Calculated properties

Q: What does optB88-vdW//rev-vdW-DF2 give for the step in which adsorbed CH₃C(C)CHC(C)CH and adsorbed O react to give adsorbed CH₃C(C)CHC(C)C and adsorbed OH on Ru(0001) (remark: not checked against measurements)?
A: The surface reaction energy ΔE, each adsorbate in its own cell is 0.75 eV.

Q: What does optB88-vdW//r2SCAN+rVV10 give for the reaction Mo(NtBu)2(NMe2)2 → Mo(NtBu)2(NMe2)* + NMe2* (Mo(NtBu)2(NMe2)2 = bis(tert-butylimido)bis(dimethylamido)molybdenum) on Mo(110) (clean surface) (cell footprint 1.54 nm²) (remark: not checked against measurements)?
A: The reaction energy with the products still adsorbed and the surface annealed, referenced to the separated reactants is -5.24 eV.